Computed values

ScPdPtSn in F-43m / PET-MAD-S 1.6 (machine-learned potential) (remark: without LO-TO splitting) / top zone-centre optical mode 197 1/cm
zinc silicon nitride (ZnSiN₂) in P3m1, trigonal, +0.75% [11-20] uniaxial strain / PBEsol / energy difference ΔE with respect to the unstrained lattice 0.391 meV/atom / tension-positive uniaxial stress 1.931 GPa
BrCl₄ITl₂Zr in Cm, monoclinic / WC (remark: doubtful) / hole effective mass (harmonic mean over directions) 1.268 m₀
lithium oxide (Li₂O) in P4₂/mnm, tetragonal, Pnnm before geometry optimization / DD-r2SCANH / calculated direct gap Eg,dir 6.893 eV
La₂Si in Cmcm, orthorhombic / PBEsol / volume per atom 29 Å³/atom
Ag2WSe4 in I-42m / LDA / formation energy from the elements -0.1 eV atom⁻¹
FrCs2TaO4 in I-42m / HISS / lowest zone-centre optic mode frequency (negative when imaginary) -43.73 1/cm
magnesium telluride (MgTe) in F-43m, cubic, +2.4% uniaxial deformation along [001], cell otherwise fixed / r2SCAN / energy difference ΔE with respect to the unstrained lattice 3.137 meV/atom / tension-positive uniaxial stress 1.195 GPa
IrO₄W in I4₁md, tetragonal / TM (remark: doubtful: the cell and its end members may not have kept one structure) / ΔH_mix relative to IrO₂ (P42/mnm) and WO₂ (P42/mnm) 15.04 meV/atom
Al₂GaP₃ in P3m1, trigonal, -1.6% [0001] uniaxial strain / PBEsol on HSE06 bands + spin-orbit coupling (remark: doubtful) / hole mobility parallel to the applied stress at 300 K 565.5 cm² V⁻¹ s⁻¹ / 300 K mobility of holes averaged over directions perpendicular to the stress 100.3 cm² V⁻¹ s⁻¹
O₈TiZn₆ in Fm-3m, cubic / PBEsol / volume per atom 10 Å³/atom
Al₃As₂In₄Sb₅ in R3m, rhombohedral, +3% [0001] uniaxial strain / HSE06 / volume per atom 31 Å³/atom
Ni2GeO6 in C2/m / LDA+U / volume per atom 10 Å³/atom
As₄HgIn₄S in R3m, rhombohedral / HISS / effective mass of electrons 0.05 m₀
Bi₂InSbSe₆ in Pm, monoclinic / PBEsol (remark: doubtful) / εs 48
KCuO in Cmcm / HSE06 / lattice constant a 5.150 Å / lattice parameter b 10.19 Å / unit-cell edge length c 5.034 Å / density ρ 2.982 g/cm^3 / mean distance to the closest neighbouring atom 2.108 Å / mean interatomic distance between potassium and its 2 nearest neighbouring atoms 2.681 Å; vs expt.: KCuO (KAgO type, I-4m2): density 3.27 g/cm³ (directly measured density)